Simulation summary

hexagonal Be (#194), biaxial ε_∥ = +0.8%, (0001) plane; PBEsol; min. optical phonon freq. at Γ (imag. as negative) 471.3 cm⁻¹
PtNi3GeSi3 (Pm); MACE-MPA-0 (machine-learned potential); min. optical phonon freq. at Γ (imag. as negative) 87.57 cm⁻¹
tetragonal ordered AlP0.8As0.2 (#82); GFN1-xTB (tight binding); min. optical phonon freq. at Γ (imag. as negative) 115.1 cm⁻¹
cubic NaTl2Bi (#225); PW91 (remark: doubtful: differences from other cells or methods may come from unequal k-meshes, smearings or other settings); min. optical phonon freq. at Γ (imag. as negative) 59.32 cm⁻¹